Computed values

Q: What does rev-vdW-DF2 give for Mn(CO)5Br(s) (molecular solid crystallizing in Pnma with 4 formula units in the primitive cell)?
A: The ⟨Mn–Br⟩ is 2.527 angstrom, the ⟨Mn–C⟩ is 1.845 angstrom, the smallest intermolecular Br–C separation is 3.56 angstrom, the smallest intermolecular O–C separation is 3.21 angstrom, the shortest intermolecular O···O distance is 3.07 angstrom and the smallest intermolecular Br–Mn separation is 4.25 angstrom.